Within vdW-DF-cx, Li2TaSbO6 [R3] (at 9 GPa) is found to have an atomic volume of 10.1 Å3/atom. Within DFT-PBEsol, NaVO2 [R-3m] (remark: not the ground state) is found to have a total magnetic moment per atom of 0.50 μ_B/atom.